We ran r2SCAN+rVV10 on the reaction O-H* + TiI4 → O-TiI3* + HI on amorphous SiO<sub>2</sub> film surface with an areal OH density of 4.1/nm² (1.45 nm² cell) (remark: not checked against measurements; one patch of a glass that a learned potential made; the slab has a lower form) and found that its reaction energy (from the separated reactants to the adsorbed products) is -0.73 eV, its reaction energy (from the separated reactants to the separated products) is -0.48 eV and its desorption energy of the gaseous product is 0.24 eV.
We ran ωB97M-V//ωB97X-D3(BJ) on the gas-phase dissociation TaCl5(NHMe2)⁺ (in loosely held pieces) → TaCl5⁺ + HNMe2 (remark: not checked against measurements) and found that its dissociation energy at 0 K is 2.64 eV.
We ran HSE06 on r2SCAN geometries on an O atom (bonded to 1 Ga and 2 Zn; 2.66 Å from the defect) at interstitial H (charge -1; as a hydroxyl; nearest metals Zn at 2.4 Å, Zn at 2.5 Å, Ga at 2.8 Å, Ga at 2.9 Å and Zn at 2.9 Å) in amorphous oxide with a metal composition of In:Ga:Zn = 1:3:6 (remark: such values missed their lab check; a learned potential made the glass; it may ionize in a larger cell; metals trap two of the electrons, and in HSE06 such forms are almost never as stable as charge +1) and found that its quadrupole coupling C_Q of ¹⁷O is 4.96 MHz.
When the reaction Ir(cod)Cp(g) + 7/6 HCHO(g) → Ir(s) + 17/6 CpH(g) + 7/6 H2O(g) (cod: 1,5-cyclooctadiene) is calculated with optB88-vdW//rev-vdW-DF2 (remark: this method missed its lab check, putting depositions too far uphill), the electronic reaction energy is -0.04 eV, the reaction free energy with each gas at 1 bar (200 °C) is -1.77 eV, the reaction free energy with each gas at 1 bar (300 °C) is -2.10 eV and the reaction free energy with each gas at 1 bar (400 °C) is -2.43 eV.
When the I + Lu system (two neutral atoms in free space) (lowest electronic state found, relative to the separate atoms) is calculated with scalar-relativistic Hartree-Fock (remark: not checked against measurements), the interaction energy (1.5 Å apart) is 45.07 eV, the interaction energy (1.6 Å apart) is 31.47 eV, the interaction energy (1.8 Å apart) is 13.99 eV, the interaction energy (2 Å apart) is 4.865 eV, the interaction energy (2.2 Å apart) is 0.132 eV and the interaction energy (2.4 Å apart) is -2.216 eV.
When the aqueous cleavage of the Ti-N bond of Ti(NH2)3-NHTi(NH2)3 (a cluster model of a nitrogen-rich nitride of Ti) by acid hydrolysis with H3O⁺ (3 further explicit waters, etchant at 1 mol/L, hydrolysis) is calculated with ωB97M-V/SMD//B3LYP-D4 (remark: this method missed its lab check; the metal has fewer neighbors than in many solids, so may react far more easily than its film; the metal may hold too few waters; ωB97M-V's barriers on metals are below measured ones; forms with a further bridge, which can be much lower, were left out), the gas-phase electronic part of the Gibbs energy barrier at 25 °C is -22.5 kJ/mol, the continuum solvation part of the Gibbs energy barrier at 25 °C is 74.2 kJ/mol, the zero-point part of the Gibbs energy barrier at 25 °C is -4.5 kJ/mol, the thermal enthalpy part of the Gibbs energy barrier at 25 °C is -1.9 kJ/mol and the entropic (-TΔS) part of the Gibbs energy barrier at 25 °C is 4.9 kJ/mol.
We ran r2SCAN+rVV10//rev-vdW-DF2 on CCHCO* dissociation into CHC* and CO* on Rh(211) (remark: the same calculation in rev-vdW-DF2 missed its lab check; the slab's lower magnetic state isn't used) and found that its activation barrier from the adsorbed reactant is 0.41 eV.
We ran DFT (r2SCAN) on an O atom (bonded to 3 In and 1 Ga; 2.41 Å from the defect) at interstitial H (charge -1; as H on metal; nearest metals In at 1.8 Å, In at 2.2 Å, Ga at 2.3 Å, In at 2.6 Å and Ga at 3.5 Å) in a-InGaO (In:Ga = 2:1) (remark: such values missed their lab check; a learned potential made the glass; usually not the lowest form at this charge) and found that its quadrupole coupling C_Q of ¹⁷O is 1.51 MHz and its field-gradient asymmetry η is 0.80.
We ran PBE0-D3(BJ)//ωB97X-D3(BJ) on the gas-phase electron-impact dissociative ionization e + SiHCl<sub>2</sub> → SiHCl⁺ + Cl + 2e (remark: not checked against measurements) and found that its thermochemical threshold energy at 0 K is 12.52 eV.
When gaseous Ir(dmae)2 (name: bis(2-dimethylaminoethoxo)iridium) is calculated with ωB97X-D3(BJ), the zero-point energy is 8.012 eV.
We ran r2SCAN+rVV10 with PBEsol's Born charges and ε∞ on perovskite-type SrTiO<sub>3</sub> co-doped on the Ti sublattice with 1 Y and 1 Ta per 8 formula units (lowest arrangement found, stress-free, space group P1, pseudocubic axes a ≤ b ≤ c, single domain at 0 K and fixed strain) (remark: this method missed its lab check; the cell is polar, so this may be a frozen ferroelectric's response; omits the quantum motion that keeps real SrTiO3 non-polar) and found that its mean static permittivity is 67.8, its static permittivity along a is 80.5, its static permittivity along b is 81.8 and its static permittivity along c is 41.1.
When a Hf atom (in Cl3Hf; bonded to 3 Cl, and to O of the surface) of the adsorbed product of the step O-H* + HfCl4 → O-HfCl3* + HCl on OH/H-terminated Si<sub>0.5</sub>Ge<sub>0.5</sub>(100) (OH on Si and H on Ge of each dimer, alternating sides along the row) (coverage 0.82 per nm²) is calculated with r2SCAN ΔSCF on r2SCAN+rVV10 geometries (remark: not checked against measurements; one random arrangement of the alloy; the product may have lower forms; less sure for a transition metal in a compound), the initial-state part of the Hf 4f7/2 shift (relative to Hf bonded to 4 Cl in gaseous HfCl4) is -0.68 eV.
We ran transition-state theory on HSE06-D3(BJ)//r2SCAN+rVV10 on MoCl5 adsorbed on a full inhibitor layer of butanoic acid (bound by nPrCOOH + OH* → C4H7O2* + H2O; 4.5 per nm²), less one molecule per cell, on amorphous Al<sub>2</sub>O<sub>3</sub> film surface with an areal OH density of 7.2/nm² (1.11 nm² cell, gas at 10 Pa) (remark: not checked against measurements; one patch of a glass that a learned potential made; the reference layer relaxed to a lower form; the slab has a lower form; with estimated vibrations) and found that its log10 of the equilibrium fractional coverage by the intact molecule, ignoring reactions (400 °C) is -2.1.
We ran ωB97M(2)//PBE0-D3(BJ) on the gas-phase reaction BiF3 + NH3 → BiF2(NH2) + HF (remark: not checked against measurements) and found that its reaction enthalpy at 298 K is 57.7 kJ/mol.
We ran RPBE//r2SCAN+rVV10 on the reaction In* + 3 F* + Hhfac(g) → In vacancy + InF2(hfac)(g) + HF(g) at a top In atom (originally bonded to 3 O and 3 F) on fluorinated bixbyite In2O3(111), with 3.4 F per nm² (1.78 nm² cell) (remark: r2SCAN+rVV10 missed its lab check on which materials etch) and found that its overall reaction energy per atom removed is 3.39 eV.
We ran B2GP-PLYP-D3(BJ)//ωB97X-D3(BJ) on the gas-phase dissociation Si(iPr)Cl3 → Si(iPr)Cl2 + Cl (remark: not checked against measurements) and found that its bond dissociation energy at 0 K is 4.74 eV.